r2SCAN gives Cu5Ti in F-43m, cubic a density ρ of 8.10 g/cm^3, a signed distance to the hull of all other phases (positive above) of 61 meV atom⁻¹, a cohesive energy of 4.04 eV/atom and a density of states at the Fermi level of 0.84 per eV per atom.